DFT results

Crystal; Symmetry; Theory; Result
CaCu10In; Pmmm; r2SCAN meta-GGA; "Cu–Cu nearest-neighbor distance 2.43 Å; Cu–In nearest-neighbor distance 2.74 Å; Ca–Cu nearest-neighbor distance 2.91 Å"
ZrPd2Au2; C2/m; r2SCAN meta-GGA; "Zr–Pd nearest-neighbor distance 2.80 Å; Pd–Au nearest-neighbor distance 2.85 Å"
Y6Sn2TeSe3; C2/m; r2SCAN+rVV10; "Y–Se nearest-neighbor distance 2.90 Å; Y–Sn nearest-neighbor distance 2.97 Å; Y–Te nearest-neighbor distance 3.08 Å"
Hf8MnNi2; C2/m; r2SCAN meta-GGA; "Hf–Ni nearest-neighbor distance 2.45 Å; Hf–Mn nearest-neighbor distance 2.57 Å"
BiWSbO6; C2; r2SCAN meta-GGA; "W–O nearest-neighbor distance 1.77 Å; Sb–O nearest-neighbor distance 1.99 Å; Bi–O nearest-neighbor distance 2.16 Å"
Ca2HfWO6; P21/c; r2SCAN+U; "W–O nearest-neighbor distance 2.02 Å; Hf–O nearest-neighbor distance 2.05 Å; Ca–O nearest-neighbor distance 2.34 Å"
V4O7F5; P1; r2SCAN+U; "V–O nearest-neighbor distance 1.60 Å; V–F nearest-neighbor distance 1.85 Å"
Pt6CuSn; Fm-3m; r2SCAN meta-GGA; "Pt–Cu nearest-neighbor distance 2.79 Å; Pt–Pt nearest-neighbor distance 2.79 Å; Pt–Sn nearest-neighbor distance 2.79 Å"
BaSr2Ca6; P42/mnm; r2SCAN meta-GGA; "Ca–Ca nearest-neighbor distance 3.87 Å; Sr–Ca nearest-neighbor distance 3.99 Å; Ba–Sr nearest-neighbor distance 4.15 Å"
Sc2GeSb; Cmcm; r2SCAN meta-GGA; "Ge–Ge nearest-neighbor distance 2.73 Å; Sc–Sb nearest-neighbor distance 2.83 Å"
Ag3Ga4; P-1; r2SCAN meta-GGA; "Ga–Ga nearest-neighbor distance 2.54 Å; Ag–Ga nearest-neighbor distance 2.68 Å"
Na2Ra4W2O11; Amm2; r2SCAN meta-GGA; "W–O nearest-neighbor distance 1.80 Å; Na–O nearest-neighbor distance 2.21 Å; Ra–O nearest-neighbor distance 2.77 Å"
Pt3AuZn4; P4/mmm; r2SCAN meta-GGA; "Pt–Zn nearest-neighbor distance 2.64 Å; Au–Zn nearest-neighbor distance 2.80 Å"
LaSc4Si4; P212121; r2SCAN meta-GGA; "Si–Si nearest-neighbor distance 2.42 Å; Sc–Si nearest-neighbor distance 2.71 Å; La–Si nearest-neighbor distance 2.96 Å"
Mg4Pd2In5; P2/m; r2SCAN meta-GGA; "Mg–Pd nearest-neighbor distance 2.70 Å; Pd–In nearest-neighbor distance 2.77 Å; In–In nearest-neighbor distance 3.04 Å"
LiHoGe; P-62m; r2SCAN meta-GGA; "Li–Ge nearest-neighbor distance 2.67 Å; Ho–Ge nearest-neighbor distance 2.97 Å"
CaNiCu11; C2/m; r2SCAN meta-GGA; "Cu–Cu nearest-neighbor distance 2.39 Å; Ni–Cu nearest-neighbor distance 2.39 Å; Ca–Cu nearest-neighbor distance 2.97 Å"
CuNi3Sn2S8; Imm2; r2SCAN meta-GGA; "Ni–S nearest-neighbor distance 2.26 Å; Cu–S nearest-neighbor distance 2.28 Å; Sn–S nearest-neighbor distance 2.51 Å"
Sc2Ni2Ge3; Cmcm; r2SCAN meta-GGA; "Ni–Ge nearest-neighbor distance 2.34 Å; Sc–Ni nearest-neighbor distance 2.75 Å; Sc–Ge nearest-neighbor distance 2.79 Å"
CsLiZrSe3; P21/m; r2SCAN+rVV10; "Li–Se nearest-neighbor distance 2.49 Å; Zr–Se nearest-neighbor distance 2.60 Å; Cs–Se nearest-neighbor distance 3.56 Å"
SrMg3In4; P4/mmm; r2SCAN meta-GGA; "Mg–In nearest-neighbor distance 3.08 Å; Sr–In nearest-neighbor distance 3.34 Å"
CuFeAlSe4; P4122; r2SCAN meta-GGA; "Cu–Se nearest-neighbor distance 2.37 Å; Fe–Se nearest-neighbor distance 2.46 Å; Al–Se nearest-neighbor distance 2.53 Å"
Mg7Rh2Sn2; Immm; r2SCAN meta-GGA; "Mg–Rh nearest-neighbor distance 2.71 Å; Rh–Sn nearest-neighbor distance 2.78 Å; Mg–Mg nearest-neighbor distance 2.79 Å"
Ta2Rh2InSb; I-42d; r2SCAN meta-GGA; "Rh–Sb nearest-neighbor distance 2.63 Å; Ta–Rh nearest-neighbor distance 2.66 Å; Rh–In nearest-neighbor distance 2.70 Å"
Gd2W2O7; I41/a; r2SCAN+U; "W–O nearest-neighbor distance 2.02 Å; Gd–O nearest-neighbor distance 2.25 Å"
K5Eu2Si4O13F; P21/m; r2SCAN meta-GGA; "Si–O nearest-neighbor distance 1.60 Å; Eu–O nearest-neighbor distance 2.24 Å; Eu–F nearest-neighbor distance 2.49 Å; K–F nearest-neighbor distance 2.65 Å; K–O nearest-neighbor distance 2.75 Å"
BaPt6B4; P-3m1; r2SCAN meta-GGA; "B–B nearest-neighbor distance 1.83 Å; Pt–B nearest-neighbor distance 2.19 Å; Ba–Pt nearest-neighbor distance 3.39 Å"
C8H3Cl2FN2; P21/c; r2SCAN+rVV10; "C–H nearest-neighbor distance 1.08 Å; C–N nearest-neighbor distance 1.30 Å; C–F nearest-neighbor distance 1.34 Å; C–C nearest-neighbor distance 1.37 Å; C–Cl nearest-neighbor distance 1.72 Å"
Mg5AgGa6; Immm; r2SCAN meta-GGA; "Mg–Ag nearest-neighbor distance 2.87 Å; Mg–Ga nearest-neighbor distance 2.88 Å"
BiCd2PaO6; R3; r2SCAN meta-GGA; "Pa–O nearest-neighbor distance 2.19 Å; Cd–O nearest-neighbor distance 2.22 Å; Bi–O nearest-neighbor distance 2.35 Å"
RuTa2O7F; Cmmm; r2SCAN meta-GGA; "Ru–O nearest-neighbor distance 1.90 Å; Ta–O nearest-neighbor distance 1.91 Å; Ta–F nearest-neighbor distance 2.07 Å"
CaRhIrSn2; P4/nmm; r2SCAN meta-GGA; "Ir–Sn nearest-neighbor distance 2.59 Å; Rh–Sn nearest-neighbor distance 2.61 Å; Ca–Sn nearest-neighbor distance 3.40 Å"